Calculated properties

wurtzite ZnO (No. 186), Au_Zn center, q = +1, with off-site relaxation of the gold atom by DFT (PBEsol) (remark: sensitive to a small gap between the defect's levels) → Au–O bond-stretching force constant k (2 closest O among the neighbours of Au and of its original site) 14.1 eV/Å², Au–O stretching force constant for the 3rd to 4th nearest O among the neighbors of Au and of its initial site 1.6 eV/Å²